Task: estimate the r²SCAN+rVV10 with HSE06 band edges result for P4/mmm TiAlN2(001) [rock salt (100)] on F-43m AlSb(100) (remark: this method failed a lab check: a barrier's change between two metals on one substrate).
Answer: electron barrier height 0.62 eV and hole barrier height 0.93 eV

Task: estimate the r²SCAN+rVV10 with HSE06 band edges result for P63/mcm Nb5N6(0001) on P212121 GeF2(101) (remark: this method failed a lab check: a barrier's change between two metals on one substrate).
Answer: electron barrier height 1.82 eV and hole barrier height 3.32 eV

Task: estimate the r²SCAN+rVV10 with HSE06 band edges result for Pnma PdSi(011) on P212121 BaGeO3(001) (remark: this method failed a lab check: a barrier's change between two metals on one substrate).
Answer: electron barrier height 0.67 eV and hole barrier height 4.84 eV

Task: estimate the r²SCAN with HSE06 band edges result for ScAg4 on H-terminated diamond(111) (remark: this method failed its lab check).
Answer: electron barrier height 4.46 eV and hole barrier height 0.83 eV

Q: What does r²SCAN with HSE06 band edges give for VSi2 deposited on Si(110), with Se segregation (remark: this method failed its lab check)?
A: The electron barrier height is 0.33 eV and the hole barrier height is 0.79 eV.

Q: What does r²SCAN+rVV10 with HSE06 band edges give for LuS(100) on top of Ca3WO6(010) (remark: this method failed a lab check: a barrier's change between two metals on one substrate)?
A: The electron barrier height is 0.22 eV and the hole barrier height is 4.40 eV.

Q: What does r²SCAN with HSE06 band edges give for ScAu deposited on c-BN(110) (remark: this method failed its lab check)?
A: The electron barrier height is 2.85 eV and the hole barrier height is 2.93 eV.

Q: What does r²SCAN with HSE06 band edges give for HfAl3 on InGaAs2(001) (remark: this method failed its lab check)?
A: The electron barrier height is -0.35 eV and the hole barrier height is 0.87 eV.

Q: What does r²SCAN with HSE06 band edges give for TiSi deposited on Si(111), with Te segregation (remark: this method failed its lab check)?
A: The electron barrier height is 0.19 eV and the hole barrier height is 0.93 eV.

Q: What does r²SCAN+rVV10 with HSE06 band edges give for Be(10-10) on top of polar orthorhombic ZrO2(100) (remark: this method failed a lab check: a barrier's change between two metals on one substrate)?
A: The electron barrier height is 0.88 eV and the hole barrier height is 4.62 eV.

Q: What does r²SCAN with HSE06 band edges give for PtSn deposited on diamond(111) (remark: this method failed its lab check)?
A: The electron barrier height is 3.96 eV and the hole barrier height is 1.33 eV.

Task: estimate the r²SCAN with HSE06 band edges result for MoB deposited on AlGaAs2(001) (remark: this method failed its lab check).
Answer: electron barrier height 1.00 eV and hole barrier height 0.74 eV